DFT results

| Formula | Symmetry | System | Functional | Remark | Result |
|---|---|---|---|---|---|
| bare Cu(111) surface | - | reaction MoO2Cl2 → MoO2Cl* + Cl* at a full inhibitor layer of acetylacetone (enol) (bound by Hacac → C5H7O2* + ½ H2; 2.7 per nm²), 1.48 nm² surface unit cell, gas-phase pressure of 10 Pa | transition-state theory on rev-vdW-DF2//r²SCAN+rVV10 | not checked against measurements; from a constrained structure, not a true saddle; the inhibitors move aside, over an unknown barrier; the top may be a constrained point on the way into the layer; with estimated vibrations | log10 k_r (reverse reaction, k_r in s⁻¹) at 400 °C 5.2 |
| 6-atom Au cluster on the Mo(110) surface | - | unreacted adsorbed state | r²SCAN+rVV10 | this method missed its lab check | energy of the heaped or upright form less the flat-lying form 0.94 eV |
| bare W(110) surface | - | bis(ethylcyclopentadienyl)ruthenium adsorbed on a full inhibitor layer of pyridine (bound by pyridine → C5H4N* + ½ H2; 4.7 per nm²), surface cell area 1.48 nm² | transition-state theory on r²SCAN+rVV10 | not checked against measurements; with estimated vibrations | Arrhenius parameter E_a of molecular desorption at 250 °C 0.65 eV; log10(A_des / s⁻¹) for molecular desorption at 250 °C 18.2; log10 of the molecular desorption rate constant in s⁻¹ at 150 °C 10.4; log10 of the molecular desorption rate constant in s⁻¹ at 250 °C 11.9; log10 of the molecular desorption rate constant in s⁻¹ at 350 °C 12.9 |
| amorphous In-Zn oxide (In:Zn = 1:1) | - | O atom (neighbours Zn at 1.97 Å (which has 4 O), Zn at 1.99 Å (5 O), In at 2.21 Å (6 O), In at 2.29 Å (6 O); 2.65 Å from the defect) at interstitial H (charge 0; as H on metal; nearest metals Zn at 1.8 Å, Zn at 1.8 Å, Zn at 2.9 Å, Zn at 3.1 Å and In at 3.6 Å) | LAK on r²SCAN geometries | a learned potential made the glass; this form is never the stable one in HSE06 | ¹⁷O Fermi contact term -21.0 MHz; smallest-magnitude principal value of the ¹⁷O hyperfine tensor -8.4 MHz; principal ¹⁷O HFCC (middle in magnitude) -8.5 MHz; largest-magnitude principal value of the ¹⁷O hyperfine tensor -46.1 MHz |
| a-SiO₂ with a low mass density | - | one CO2 molecule, at the TS, bottleneck of one cell, ring = 9 Si + 9 O, d(bottleneck center–nearest atom) = 2.83 Å in the unperturbed host, guest–host d_min = 2.89 Å for C···O | r²SCAN+rVV10 | the glass is a bond-switching model | QTAIM charge of the molecule -0.03 e; maximum intramolecular bond distance 1.171 Å; Δr_max of the host atoms 0.14 Å; glass strain energy 0.03 eV |
| N_O defect in amorphous InGaZnO₄ with a low mass density of 4.75 g cm⁻³ | - | on O site, pre-defect bond distances to Zn/In/In = 2.06/2.07/2.09 Å, E_C − E_F = 0, w.r.t. ½N₂ and ½O₂ | DD-PBE0 | a learned potential made the glass; not checked against measurements, and a related check on crystals missed; one site in one model | E^f (q = +1) 5.96 eV; E^f (q = -1) 2.98 eV |
| Fe(C₂H₄)(CO)₃⁻ + CO⁺ ion-pair channel of gas-phase Fe(C₂H₄)(CO)₄ under electron impact | - | - | B2GP-PLYP-D3(BJ)//ωB97X-D3(BJ) | not checked against measurements; the double hybrid and the other functionals disagree; spin-contaminated | thermochemical threshold E_th(0 K) 15.40 eV |
| CH₃F* dissociation to CH₃* + F* over the Ru/Si-terminated CsCl-type RuSi(110) slab | - | - | rev-vdW-DF2 | - | C–F distance in the transition state, breaking bond 1.94 Å; abs(ν_imag) at the TS, rigid slab 468 cm-1; Bader charge on the adsorbate in the transition state (net) -0.44 e; change in forward activation energy on including zero-point energy -0.11 eV |
| one adsorbed silver atom on a dimerized Si(100)-(2×1) surface whose dimer atoms each carry a single hydrogen atom | - | - | DFT-PBEsol | the same calculation in r2SCAN+rVV10 missed its lab check on barriers; it lies within the top layers, so is no ordinary adatom | ΔE_hop, easy direction 0.254 eV; activation energy for adatom hopping in the second easiest direction 0.758 eV |
| bixbyite In2O3 | Ia-3 | Ni on In's site, on the 8a site with 6 O neighbours at a mean 2.18 Å | hybrid DFT (HSE06) | this method missed its lab check | q_max (stable charge states) 1 e; lowest stable charge state -1 e |
| α-Al₂O₃ | - | Si-on-Al substitution (Si_Al), q = -1 | DFT-PBEsol | rough, as a distortion around the defect is nearly unstable | on-site spring constant k_min of silicon in the most compliant direction 6.8 eV/Å²; on-site IFC of Si (intermediate axis) 8.2 eV/Å²; maximum principal value of the onsite force-constant tensor Φ_ii of the silicon atom 9.0 eV/Å² |
| In-N bond breaking by OH⁻(aq) in InN modeled as an In(OH)F(H₂O)-NHIn(OH)₂(H₂O) cluster | - | microsolvated by 3 additional H2O, c(etchant) = 1 mol/L, bond hydrolysis | ωB97M-V/C-PCM//B3LYP-D4 | this method missed its lab check; includes the metal's uptake of water; the metal may hold too few waters; forms with a further bridge, which can be much lower, were left out | ΔG(separated reactants → reactant complex) at 25 °C -78.3 kJ/mol; Gibbs energy of the activated complex for indium–nitrogen bond rupture minus that of the isolated reactants at 25 °C -29.6 kJ/mol; ΔG(separated reactants → product complex) at 25 °C -53.0 kJ/mol |
| gas-phase reaction SiF3(StBu) → SiF3(SH) + Me2C=CH2 | - | - | transition-state theory on ωB97M-V//PBE0-D3(BJ) | not checked against measurements | lg(k∞/s⁻¹) at T = 200 °C -6.3; lg(k∞/s⁻¹) at T = 300 °C -2.8; lg(k∞/s⁻¹) at T = 400 °C -0.2 |
| clean RuAl(110) | - | C atom (bonded to H, O and 2 C) of intact adsorbed AlMe2(OiPr), surface coverage 1.00 nm⁻² | PBEsol ΔSCF on r²SCAN+rVV10 geometries | not checked against measurements; at best metastable, as a reacted form is lower | core-level C 1s binding-energy shift (relative to C bonded to H, O and 2 C in gaseous AlMe2(OiPr), after adding the adsorbate-free surface's work function) -0.52 eV |
| the gas-phase dissociative ionization e⁻ + RuMe4 → RuMe3⁺ + CH3 + 2 e⁻ | - | - | r²SCAN-D4//ωB97X-D3(BJ) | not checked against measurements | thermochemical threshold E_th(0 K) 9.80 eV |
| one Mn atom on free-standing graphene with a four-atom hole (one C and its three neighbours) whose 6 rim atoms each carry one H | - | where it lands, in a periodic sheet of 74 atoms | r²SCAN+rVV10 | - | work function on the side with the atom 4.25 eV |
| amorphous In-Ga-Zn oxide (In:Ga:Zn = 2:1:2) | - | In atom (bonded to 5 O; 3.20 Å from the defect) at interstitial H (charge -1; as H on metal; nearest metals Zn at 1.7 Å, Zn at 1.7 Å, In at 2.7 Å, In at 3.2 Å and Zn at 3.4 Å) | DFT (r2SCAN) | such values missed their lab check, which had only other elements; a learned potential made the glass; usually not the lowest form at this charge | C_Q(¹¹⁵In) -149 MHz; quadrupolar asymmetry parameter η_Q 0.28 |
| gaseous Hf(MeCp)(NMe2)3 | - | name: tris(dimethylamido)(methylcyclopentadienyl)hafnium | ωB97M-V without VV10//ωB97X-D3(BJ) | not checked against measurements | orientationally averaged static electronic polarizability 31.1 Å³ |
| gaseous MoOCl(NH2) | - | name: amidochlorooxomolybdenum | ωB97M-V//ωB97X-D3(BJ) | not checked against measurements | vertical electron detachment energy of the anion 1.66 eV |
| gas-phase reaction Ru(chd)(CO)2 + Si(CH3)(OSiH3)3 → Ru(Si(OSiH3)3)(CH3)(chd)(CO)2 | - | second reactant: a molecular model of a methyl; surface modeled: a low-k organosilicate; chd: 1,3-cyclohexadiene | ωB97X-D3(BJ) | - | net atomic charge of Ru in the product from Hirshfeld population analysis 0.28 e |
| gaseous SeOF3⁻ | - | singlet, anion of: trifluorooxoselenium | ωB97X-D3(BJ) | - | distance between the selenium and oxygen atoms 1.595 Å; distance from the Se centre to the nearest ligand F atom 1.767 Å; longest centre–ligand distance r_max(Se–F) 1.901 Å; narrowest F–Se–F angle 85 °; largest angle subtended at Se by two F atoms 167 °; minimum bond angle θ(F–Se–O) 96 ° |
| the aqueous cleavage of the Ga-O bond of [Ga(OH)3-OSi(OH)3]⁻ (a cluster model of a silicate of Ga) by H2O2 (keeping its O-O bond) | - | 3 further explicit waters, etchant at 1 mol/L, a path on which the metal first binds the new group | B3LYP-D4/C-PCM | this method missed its lab check; the metal has fewer neighbors than in many solids, so may react far more easily than its film; the metal may hold too few waters; ωB97M-V's barriers on metals are below measured ones; forms with a further bridge, which can be much lower, were left out | Gibbs free energy increase at 25 °C between the two points that define the ωB97M-V barrier 62.7 kJ/mol |
| free-standing (011) slab of polar orthorhombic (Pca21) Hf₀.₅Zr₀.₅O₂ with 6 cation layers | - | polar axis [001], Hf planes alternating with Zr planes, 1×2 cell, 1 × (O²⁻ adsorbed on the + face, O²⁻ removed from the − face) per 75 Å² cell | HSE06 on r²SCAN+rVV10 geometries | this method missed its lab check; the k-mesh can miss a band edge | IP (bulk VBM, P⁺ surface) 7.11 eV; ionization energy (IE) from the bulk VBM at the face with negative polarization charge 6.79 eV |
| (110)-oriented germanium with hydrogen surface termination outside the reaction site | - | band of the Ge-H stretch of GeH bonded to three Ge (one mode per cell) at the reacting site after the step GeH3* → GeH* + H2(g) (at two bonded surface atoms (Ge-GeH3 and Ge-H)), 1.4 nm² surface cell | rev-vdW-DF2 | the product may have lower forms | average length of the stretching bonds 1.555 Å |